DFT results

The etch step (*Si)SiF3 → *SiF + SiF2(g) (SiF2 leaving; once the site has reacted with 2 F2) on F/Si(110) at a coverage of one F on every top-layer Si atom (1.25 nm² surface cell) was studied in transition-state theory on HSE06-D3(BJ)//r2SCAN+rVV10 with a CCSD(T) cluster correction (remark: r2SCAN+rVV10 missed its lab check on barriers), where its log10 rate constant for passage through the transition state (s⁻¹, T = 25 °C) equals -15.6, its log10 rate constant for passage through the transition state (s⁻¹, T = 250 °C) equals -3.3 and its log10 rate constant for passage through the transition state (s⁻¹, T = 600 °C) equals 3.3.
The reaction O-H* + SiH(NMe2)3 → O-Si(NMe2)3* + H2 (first ligand exchange) on α-cristobalite SiO2(101) with 4.9 single Si-OH groups per nm² (1.63 nm² surface cell) was studied in transition-state theory on ωB97M-V//r2SCAN+rVV10 (remark: r2SCAN+rVV10 missed its lab check on barriers), where its log10 of the rate coefficient in s⁻¹ for crossing the barrier out of the adsorbed state at 100 °C equals -12.1, its log10 of the rate coefficient in s⁻¹ for crossing the barrier out of the adsorbed state at 200 °C equals -6.8, its log10 of the rate coefficient in s⁻¹ for crossing the barrier out of the adsorbed state at 300 °C equals -3.3 and its log10 of the rate coefficient in s⁻¹ for crossing the barrier out of the adsorbed state at 400 °C equals -0.8.
The reaction Ge2H6(g) + H* → GeH3* + GeH4(g) (exchange with a surface group; the molecule's Ge atom gives one of its own H atoms to the leaving group, and takes the surface's) at a surface Ge atom next to Si on Si(001)-(2×1)-H surface (2.36 nm² surface cell) was studied in transition-state theory on rev-vdW-DF2//r2SCAN+rVV10 (remark: not checked against measurements), where its log10 of the rate coefficient in s⁻¹ for crossing the barrier out of the adsorbed state at 800 °C equals 7.4.
The reaction O-H* + MoF6 → O-MoF5* + HF (first ligand exchange) on m-HfO2(-111) surface with mixed hydroxylation, 2.3 bridging and 2.3 terminal OH per nm² (1.31 nm² surface cell) was studied in transition-state theory on HSE06-D3(BJ)//r2SCAN+rVV10 (remark: r2SCAN+rVV10 missed its lab check on barriers; other bonds change too), where its log10 of the rate coefficient in s⁻¹ for crossing the barrier out of the adsorbed state at 100 °C equals 4.9, its log10 of the rate coefficient in s⁻¹ for crossing the barrier out of the adsorbed state at 200 °C equals 6.7, its log10 of the rate coefficient in s⁻¹ for crossing the barrier out of the adsorbed state at 300 °C equals 7.9 and its log10 of the rate coefficient in s⁻¹ for crossing the barrier out of the adsorbed state at 400 °C equals 8.7.